Simulation summary

At the r2SCAN meta-GGA level, AgZn8 (space group C2/m, monoclinic) shows a shear modulus G of 36.3 GPa, a Young's modulus of 96.8 GPa, a Poisson's ratio of 0.33, a density of 8.10 g/cm^3, a bulk modulus B of 95.9 GPa and a universal anisotropy of 0.42.

At the r2SCAN meta-GGA level, Ta4Nb4Au (space group I4/mmm, tetragonal) shows a shear modulus G of 62.6 GPa, a Young's modulus of 170 GPa, a Poisson's ratio of 0.36, a density of 13.3 g/cm^3, a bulk modulus B of 195 GPa and a universal anisotropy of 0.15.

As measured, Li2PdF6 (P42/mnm) has a density of 4.02 g/cm³ (Na2SnF6 type, X-ray). At the r2SCAN meta-GGA level, Li2PdF6 (space group P42/mnm) shows a shear modulus G of 27.5 GPa, a Young's modulus of 70.9 GPa, a Poisson's ratio of 0.29, a density of 4.06 g/cm^3, a bulk modulus B of 56.4 GPa and a universal anisotropy of 1.7.

According to r2SCAN meta-GGA, Sc2Pt2Ag (space group P4/mbm, tetragonal) has a shear modulus G of 38.4 GPa, a Young's modulus of 105 GPa, a Poisson's ratio of 0.36, a density of 10.5 g/cm^3, a bulk modulus B of 125 GPa and a universal anisotropy of 0.52.

According to r2SCAN+rVV10, Rb3GePSe7 (space group P-1, triclinic) has a shear modulus G of 8.2 GPa, a Young's modulus of 21.0 GPa, a Poisson's ratio of 0.28, a density of 4.00 g/cm^3, a bulk modulus B of 16.0 GPa and a universal anisotropy of 0.92.

In experiments on Na3Ca3AlP4 (phase not stated), the density is 2.21 g/cm³ (200 K, hexagonal, X-ray density). According to r2SCAN meta-GGA, Na3Ca3AlP4 (space group P63mc, hexagonal) has a shear modulus G of 26.4 GPa, a Young's modulus of 66.3 GPa, a Poisson's ratio of 0.25, a density of 2.21 g/cm^3, a bulk modulus B of 44.9 GPa and a universal anisotropy of 0.12.

At the r2SCAN meta-GGA level, TiTa2Ge6 (space group C222) shows a shear modulus G of 116 GPa, a Young's modulus of 278 GPa, a Poisson's ratio of 0.20, a density of 9.81 g/cm^3, a bulk modulus B of 151 GPa and a universal anisotropy of 0.10.

At the r2SCAN+rVV10 level, CoRhSe4 (space group P2/m, monoclinic) shows a shear modulus G of 22.4 GPa, a Young's modulus of 60.6 GPa, a Poisson's ratio of 0.35, a density of 7.14 g/cm^3, a bulk modulus B of 60.5 GPa and a universal anisotropy of 1.3.

According to r2SCAN+U, V4O5F7 (space group P1, triclinic) has a shear modulus G of 48.9 GPa, a Young's modulus of 99.5 GPa, a Poisson's ratio of 0.02, a density of 3.51 g/cm^3, a bulk modulus B of 28.5 GPa and a universal anisotropy of 1.9.

At the r2SCAN meta-GGA level, BaAl(PO4)2 (space group P-3m1, trigonal) shows a shear modulus G of 45.5 GPa, a Young's modulus of 116 GPa, a Poisson's ratio of 0.27, a density of 3.62 g/cm^3, a bulk modulus B of 72.9 GPa and a universal anisotropy of 0.86.

According to r2SCAN+U, Ni2O(SO4) (space group C2/m, monoclinic) has a shear modulus G of 35.8 GPa, a Young's modulus of 93.0 GPa, a Poisson's ratio of 0.30, a density of 3.93 g/cm^3, a bulk modulus B of 61.1 GPa and a universal anisotropy of 2.9.

According to r2SCAN+rVV10, Y6MnTe2 (space group P-62m, hexagonal) has a shear modulus G of 34.0 GPa, a Young's modulus of 85.2 GPa, a Poisson's ratio of 0.25, a density of 5.66 g/cm^3, a bulk modulus B of 56.6 GPa and a universal anisotropy of 0.38.

According to r2SCAN meta-GGA, La6AgSn (space group I4/mmm, tetragonal) has a shear modulus G of 16.5 GPa, a Young's modulus of 43.4 GPa, a Poisson's ratio of 0.31, a density of 6.75 g/cm^3, a bulk modulus B of 38.8 GPa and a universal anisotropy of 0.30.

At the r2SCAN meta-GGA level, ScFe5Al7 (space group Imm2, orthorhombic) shows a shear modulus G of 87.5 GPa, a Young's modulus of 214 GPa, a Poisson's ratio of 0.22, a density of 4.66 g/cm^3, a bulk modulus B of 128 GPa and a universal anisotropy of 0.43.

At the r2SCAN meta-GGA level, Sc3RuZn8 (space group R3m) shows a shear modulus G of 66.2 GPa, a Young's modulus of 163 GPa, a Poisson's ratio of 0.23, a density of 6.78 g/cm^3, a bulk modulus B of 102 GPa and a universal anisotropy of 0.02.

Measurements on MoAl4 (Cm) find a density of 4.287 g/cm³ (X-ray). At the r2SCAN meta-GGA level, MoAl4 (space group Cm) shows a shear modulus G of 80.5 GPa, a Young's modulus of 197 GPa, a Poisson's ratio of 0.23, a density of 4.28 g/cm^3, a bulk modulus B of 119 GPa and a universal anisotropy of 0.25.

At the r2SCAN meta-GGA level, TiAuZn6 (space group P4/mmm, tetragonal) shows a shear modulus G of 47.3 GPa, a Young's modulus of 125 GPa, a Poisson's ratio of 0.32, a density of 9.01 g/cm^3, a bulk modulus B of 115 GPa and a universal anisotropy of 0.94.

At the r2SCAN meta-GGA level, La5Co2Al2 (space group Pbam) shows a shear modulus G of 27.8 GPa, a Young's modulus of 70.2 GPa, a Poisson's ratio of 0.26, a density of 6.26 g/cm^3, a bulk modulus B of 47.5 GPa and a universal anisotropy of 0.51.

At the r2SCAN meta-GGA level, thallium(I) orthovanadate (space group Imm2, orthorhombic) shows a shear modulus G of 11.2 GPa, a Young's modulus of 29.6 GPa, a Poisson's ratio of 0.32, a density of 7.68 g/cm^3, a bulk modulus B of 25.7 GPa and a universal anisotropy of 0.55.

According to r2SCAN meta-GGA, Sc3Ru2Ge (space group P4/mmm, tetragonal) has a shear modulus G of 64.2 GPa, a Young's modulus of 166 GPa, a Poisson's ratio of 0.29, a density of 6.69 g/cm^3, a bulk modulus B of 132 GPa and a universal anisotropy of 0.01.

According to r2SCAN meta-GGA, TiNb2Pt (space group P42/mmc, tetragonal) has a shear modulus G of 99.0 GPa, a Young's modulus of 256 GPa, a Poisson's ratio of 0.29, a density of 10.6 g/cm^3, a bulk modulus B of 203 GPa and a universal anisotropy of 0.39.

According to r2SCAN meta-GGA, Mg2CoRuSb2 (space group Ibam, orthorhombic) has a shear modulus G of 43.3 GPa, a Young's modulus of 112 GPa, a Poisson's ratio of 0.29, a density of 6.64 g/cm^3, a bulk modulus B of 88.7 GPa and a universal anisotropy of 0.84.

At the r2SCAN+rVV10 level, Y4SbPTe2 (space group P2/m, monoclinic) shows a shear modulus G of 43.8 GPa, a Young's modulus of 109 GPa, a Poisson's ratio of 0.24, a density of 5.75 g/cm^3, a bulk modulus B of 71.1 GPa and a universal anisotropy of 1.0.

When Cs2Al2O(PO4)2 (triclinic) is measured, the density is 3.502 g/cm³ (single crystal, calculated from X-ray cell). According to r2SCAN meta-GGA, Cs2Al2O(PO4)2 (space group P-1, triclinic) has a shear modulus G of 20.1 GPa, a Young's modulus of 49.9 GPa, a Poisson's ratio of 0.24, a density of 3.48 g/cm^3, a bulk modulus B of 29.8 GPa and a universal anisotropy of 1.8.

At the r2SCAN meta-GGA level, Ca2In3Sn4 (space group C2/m, monoclinic) shows a shear modulus G of 18.7 GPa, a Young's modulus of 48.6 GPa, a Poisson's ratio of 0.30, a density of 6.14 g/cm^3, a bulk modulus B of 40.2 GPa and a universal anisotropy of 0.40.

According to r2SCAN meta-GGA, YNiIrSi2 (space group I-4m2, tetragonal) has a shear modulus G of 87.3 GPa, a Young's modulus of 222 GPa, a Poisson's ratio of 0.27, a density of 8.39 g/cm^3, a bulk modulus B of 161 GPa and a universal anisotropy of 0.11.

In the lab, YCuSe2 (trigonal, P-3) shows a density of 5.57 g/cm³ (X-ray). At the r2SCAN meta-GGA level, YCuSe2 (space group P3m1, trigonal) shows a shear modulus G of 31.0 GPa, a Young's modulus of 80.7 GPa, a Poisson's ratio of 0.30, a density of 5.58 g/cm^3, a bulk modulus B of 67.8 GPa and a universal anisotropy of 0.68.

According to r2SCAN meta-GGA, Sc5RuIr4 (space group P4/mmm, tetragonal) has a shear modulus G of 85.5 GPa, a Young's modulus of 221 GPa, a Poisson's ratio of 0.29, a density of 11 g/cm^3, a bulk modulus B of 176 GPa and a universal anisotropy of 0.00.

According to r2SCAN meta-GGA, La3Ni2Ge4 (space group C2/m) has a shear modulus G of 45.7 GPa, a Young's modulus of 116 GPa, a Poisson's ratio of 0.27, a density of 6.90 g/cm^3, a bulk modulus B of 84.7 GPa and a universal anisotropy of 0.12.

According to r2SCAN meta-GGA, TiAuZnAl (space group Pmmm) has a shear modulus G of 64.5 GPa, a Young's modulus of 166 GPa, a Poisson's ratio of 0.29, a density of 8.96 g/cm^3, a bulk modulus B of 128 GPa and a universal anisotropy of 0.46.

According to r2SCAN meta-GGA, Ta2MnFeIr2Zn2 (space group P-4m2, tetragonal) has a shear modulus G of 65.0 GPa, a Young's modulus of 176 GPa, a Poisson's ratio of 0.35, a density of 14.1 g/cm^3, a bulk modulus B of 198 GPa and a universal anisotropy of 4.9.

At the r2SCAN meta-GGA level, ZrNbN (space group P4/nmm, tetragonal) shows a shear modulus G of 105 GPa, a Young's modulus of 271 GPa, a Poisson's ratio of 0.28, a density of 7.58 g/cm^3, a bulk modulus B of 208 GPa and a universal anisotropy of 0.10.